Calculated properties

When MgNi2Ge2 (I4/mmm) is calculated with r²SCAN, the formation enthalpy is -0.23 eV/atom.

When TlPbBr2Cl (Cmcm) is calculated with r²SCAN+rVV10, the average Bader volume per Tl atom is 30.8 Å³, the average Bader volume per Pb atom is 24.7 Å³, the average Bader volume per Br atom is 37.2 Å³ and the average Bader volume per Cl atom is 33.1 Å³.

We ran r²SCAN+rVV10 on Rb2BaNp2S7 (I4/mmm) and found that its shortest Np–S bond length is 2.44 Å, its shortest Rb–S bond length is 3.33 Å and its shortest Ba–S bond length is 3.49 Å.

When NdOs2B2 (Fddd) is calculated with r²SCAN, the ⟨ε_2^inter⟩ (800–2500 nm) is 22.

When C15H17CuN5O (P21) is calculated with r²SCAN+rVV10, the formation enthalpy is -0.04 eV/atom.

When Sr4Cu3Mn2O4S4 (Ibam) is calculated with r²SCAN, the logarithmic volume derivative of the magnetic moment is 0.10 and the bulk modulus of elasticity is 88.1 GPa.

We ran HSE06 on La2YRhPd2Sn3 (Amm2) and found that its computed E_g is 0.00 eV.

We ran r²SCAN on La3TlC (Pm-3m) and found that its C11 is 114 GPa, its C12 is 31.7 GPa and its C44 is 38.0 GPa.

When Mn3Fe3Si2 (R3m) is calculated with r²SCAN (remark: metallic, and in good metals electrons carry most of the heat), the Pugh's ductility index (B/G) is 3.12, the longitudinal sound velocity is 5.40 km s⁻¹, the transverse acoustic velocity is 2.56 km s⁻¹, the average acoustic velocity is 2.88 km s⁻¹, the Debye temperature is 375 K and the κ_L,min is 1.1 W m-1 K-1.

We ran r²SCAN on zinc monoxide (ZnO) (F-43m) and found that its Pugh's ductility index (B/G) is 3.66, its longitudinal sound velocity is 5.98 km s⁻¹, its transverse acoustic velocity is 2.68 km s⁻¹, its average acoustic velocity is 3.02 km s⁻¹, its Debye temperature is 395 K and its κ_L,min is 1.2 W m-1 K-1. When ZnO (P63mc) is measured, the longitudinal speed of sound is 6.4 km/s (300 K). When ZnO (wurtzite, P63mc) is measured, the transverse speed of sound is 2945 m/s and the Debye temperature is 416 K (extrapolated to 0 K).

We ran r²SCAN+rVV10 on CuH2C10O4F12 (P-1) and found that its computed E_g is 1.81 eV.

When Ba6RhAu2In (R3) is calculated with r²SCAN, the electric field gradient V_zz at Rh is -4.64 ×10²¹ V/m², the electric field gradient asymmetry η at the rhodium nucleus is 0.00, the electric field gradient V_zz at In is -0.93 ×10²¹ V/m², the electric field gradient asymmetry η at the indium nucleus is 0.00, the In quadrupolar coupling magnitude is 17.3 MHz and the highest nuclear quadrupole resonance frequency of indium is 2.89 MHz.